{"formula": "bare W(110) slab", "case": "(cyclopentadienyl)tris(dimethylamido)hafnium adsorbed on a full inhibitor layer of acetic acid (bound by AcOH → C2H3O2* + ½ H2; 7.4 per nm²), less one molecule per cell,, 1.48 nm² cell", "xc": "rev-vdW-DF2//r2SCAN+rVV10", "remark": "not checked against measurements", "E_ads of the molecule (negative = bound) [eV]": -0.42}
{"formula": "non-crystalline Si3N4 with 4.3 surface NH2 and 4.3 surface NH per square nanometer", "case": "bis(ethylcyclopentadienyl)ruthenium adsorbed on a full inhibitor layer of acetylacetone (enol) (bound by Hacac + NH2* → C5H7O2* + NH3; 3.4 per nm²), less one molecule per cell,, 1.16 nm² cell", "xc": "rev-vdW-DF2//r2SCAN+rVV10", "remark": "not checked against measurements; one patch of a glass that a learned potential made; the slab has a lower form", "E_ads of the molecule (negative = bound) [eV]": -0.76}
{"formula": "amorphous SiO2 with 4.1 OH per nm²", "case": "Mo(CO)6 adsorbed, 1.45 nm² cell", "xc": "ωB97M-V//r2SCAN+rVV10", "remark": "not checked against measurements; one patch of a glass that a learned potential made; the slab has a lower form", "E_ads of the molecule (negative = bound) [eV]": -0.78}
{"formula": "bare Ru(0001) slab", "case": "HfCl4 adsorbed on a full inhibitor layer of 1,2,4-triazole (bound by triazole → C2H3N3*; 3.8 per nm²), less one molecule per cell,, 1.57 nm² cell", "xc": "optB88-vdW//r2SCAN+rVV10", "remark": "not checked against measurements", "E_ads of the molecule (negative = bound) [eV]": -2.33}
{"formula": "bare TiN(100)", "case": "isopropanol adsorbed, 1.16 nm² cell", "xc": "optB88-vdW//r2SCAN+rVV10", "remark": "not checked against measurements; its electronic state is in doubt", "E_ads of the molecule (negative = bound) [eV]": -0.92}
{"formula": "surface-chlorinated (-111)-oriented monoclinic HfO2 carrying 2.3 terminally bound and 6.9 bridge-bonded Cl per nm²", "case": "(dimethylamino)trimethylsilane adsorbed, 1.31 nm² cell", "xc": "rev-vdW-DF2//r2SCAN+rVV10", "remark": "not checked against measurements; includes the strain of a crowded layer", "E_ads of the molecule (negative = bound) [eV]": -0.46}
{"formula": "non-crystalline Al2O3 with 7.2 surface OH groups per square nanometer", "case": "tetrakis(tert-butoxo)hafnium adsorbed, 2.22 nm² cell", "xc": "HSE06-D3(BJ)//r2SCAN+rVV10", "remark": "not checked against measurements; includes a surface proton's move; one patch of a glass that a learned potential made; the slab has a lower form", "E_ads of the molecule (negative = bound) [eV]": -2.15}